Calculated properties

[DFT-r2SCAN] GdLaCuO₄ (I4/mmm, no. 139), statistically disordered mixed crystal: formation energy per atom = -2.9 eV/atom
[DFT-r2SCAN] monoclinic RuSSb (P2₁/c, no. 14), (1 0 0) surface, outermost layer S, subsurface Ru, from the bulk band edges: electron affinity χ = 4.1 eV
[r2SCAN with HSE06 band edges] β-CCuNS (P6₃mc, no. 186), P_S: number of unpaired electrons (q = 0) = 1, number of unpaired electrons (q = -1) = 0.00
[DFT-r2SCAN] A-type La₂O₃, Hf_La–V_La center: metastable (0/1-) charge transition level above the VBM = 1.24 eV, metastable (1-/2-) charge transition level above the VBM = 0.42 eV